{"formula": "dication [Cd(C2H3N3)(H2O)5]²⁺ in water", "case": "octahedral, singlet, ligand bound by 1 ring N, protonated at ring N; ligand, in any protonation state: 1,2,4-triazole", "xc": "B3LYP-D4/C-PCM with no outer waters", "bond length from Cd to the ligand's ring N [Å]": 2.265, "shortest bond length from Cd to water [Å]": 2.349, "longest bond length from Cd to water [Å]": 2.368}